DFT results

- orthorhombic K2AgTaS4 (Fddd, no. 70): DD-RSH-CAM with spin-orbit coupling computed smallest vertical gap relative to the band gap Eg, both from DD-RSH-CAM 0.00 eV
- orthorhombic perovskite YInO3, (121) surface: r²SCAN+rVV10 (remark: about 0.8 eV less on a face of like energy) semi-local DFT ionization potential (IP) 6.80 eV, electron affinity χ from a semilocal functional 3.35 eV